Computed values

At the r²SCAN level, NbFePd6 [P4/mmm] shows a field gradient Vzz (Nb) of 0.70 ×10²¹ V/m², a field gradient's asymmetry (Nb) of 0.16, a quadrupole coupling size (Nb) of 5.42 MHz, a highest NQR line (Nb) of 0.901 MHz, a field gradient Vzz (Fe) of 5.82 ×10²¹ V/m² and a field gradient's asymmetry (Fe) of 0.10.
According to r2SCAN+rVV10 shifted to the HSE06 gap, CsIBr6 [C2/m] has a refractive index at long wavelengths of 2.47, an electronic permittivity of 6.09, a refractive index at 589 nm of 3.94, a birefringence at long wavelengths of 0.631, a birefringence at 589 nm of 2.591 and an onset of direct absorption at 1 per μm of 1.90 eV.
At the r2SCAN+U level, CrTa2O5N [Pc] shows an electron effective mass of 1.40 m_e.
At the r2SCAN+rVV10 level, ordered Mg0.5Cd0.5Te [P3m1] shows an electron effective mass of 0.33 m_e.